Computed values

According to LDA, As2S3 [P-1] (-2.25% uniaxial strain along [100]) has a calculated smallest direct gap of 1.728 eV. In experiments on unstrained As2S3 (phase not stated), the smallest direct gap is 2.9 eV (single crystal, 10 K, strong direct-transition edge, optical absorption).